Calculated properties

Compound, Symmetry, Functional, Remark, Formation energy [eV/atom]
CsPbIBr2, Cmc21, r2SCAN meta-GGA, -, -1.51
ZrPt2Mg, P42/mmc, GGA-PBEsol, -, -0.88
MnAgKCl₆, P312, DFT-LDA, doubtful: it includes the strain energy of another functional's geometry, -1.12
AlPt₄CoRu₂, P4/mmm, PET-OMat-S (machine-learned potential), not the ground state, -0.19
Zr2Ir2GaAl, P-6m2, GGA-PBEsol, doubtful: it relaxed to a cell whose proportions differ from the given one's by over 8%, -0.78
Se₂I, C2/m, PET-OMat-S+D3(BJ) (machine-learned potential), -, -0.12
Cd₂Sn₂SeTe₃, R3̄m, r2SCAN meta-GGA, -, -0.37
SnInAg₂, P2₁/m, r2SCAN meta-GGA, -, 0.07
LaYLu2O6, P4/mmm, GGA-PBEsol, -, -3.02
Ga₂Pt₂ScAl, P3̄m1, HSE06 hybrid DFT, doubtful: it includes the strain energy of another functional's geometry, -0.94
SnRh₂Np₂, P4/mbm, PET-OMat-S (machine-learned potential), -, -0.39
Zn₃Hg₂Be₃S₈, P3m1, HSE06 hybrid DFT, -, -0.74
Ga₂ZnPt₂, P3̄m1, rev-vdW-DF2, -, -0.54
Cd₂ZnC₁₀N₄O₈H₁₄Cl₄, P1̄, r2SCAN meta-GGA, -, -0.70
Pt₃ZrS₈, P3̄m1, rev-vdW-DF2, -, -0.79
Zr₃HfSTe₇, P3m1, rev-vdW-DF2, -, -0.97
InAl4PSb4, R3m, GGA-PBEsol, -, -0.13
Ru₂O₂BrF₃, C2, vdW-DF-cx, doubtful: it includes the strain energy of another functional's geometry, -1.32
Al₄Cu₂AgIr, P3m1, r2SCAN meta-GGA, -, -0.40
MoWCr4, Pmma, GGA-PBEsol, -, 0.08
Ti₂FeTe₄, C2/m, r2SCAN meta-GGA, -, -0.49
HgAg₂SiSe₃Te, Cm, r2SCAN meta-GGA, -, -0.26
AuZn5, F-43m, AM05, -, -0.01
Nb2CoAl3, R-3m, HSE06 hybrid DFT, doubtful: it includes the strain energy of another functional's geometry, -0.39